Simulation summary

surface reaction Ru(CO)$_{4}$(ads) + O(ads) → Ru(CO)$_{3}$(ads) + CO$_{2}$(ads) on Ru(0001); RPBE//rev-vdW-DF2 (remark: this method puts whole depositions too far uphill); reaction energy relative to isolated adsorbed species, without coadsorbate interactions: 0.77 eV
dissociation of adsorbed SiH$_{3}$ into adsorbed SiH$_{2}$ and H on Mo(111); r²SCAN+rVV10//rev-vdW-DF2 (remark: not checked against measurements); reaction energy relative to isolated adsorbed species, without coadsorbate interactions: -0.25 eV